First-principles data

| crystal | symmetry | system | method | remark | result |
|---|---|---|---|---|---|
| YSn3 | Pm-3m | - | r2SCAN+rVV10 | - | mean Fermi velocity 7.968 10⁵ m/s |
| TiSi(100) surface | No. 65 | 10.9 Å thick | WC | - | density of states within about 0.2 eV of the Fermi level 0.643 states/eV per atom |
| WGe2 | No. 139 | - | PET-OMAD-S (machine-learned potential) | - | energy of formation -0.03 eV/atom |
| ordered Ba0.5Sr0.5Rh2Ge2 | No. 12 | - | r²SCAN | - | density of states within about 0.4 eV of the Fermi level 0.308 states/eV per atom |
| FePdSi4(11-20) surface | No. 166 | 5.6 Å thick | LDA | - | work function 5.05 eV |
| Ge2Si(11-20) surface | No. 156 | film thickness: 7.9 Å, termination: H | r²SCAN | - | electron affinity 3.21 eV |
| ordered H2Mg0.5Cd0.5O2 | No. 12 | - | r2SCAN+D3(BJ) | doubtful | hole mass (harmonic mean over directions) 1.223 m_e |
| TiNiSi2(100) surface | No. 31 | 3.8 Å thick | r2SCAN+rVV10 | doubtful: it includes the strain energy of another functional's geometry | surface energy 1.79 J/m2 |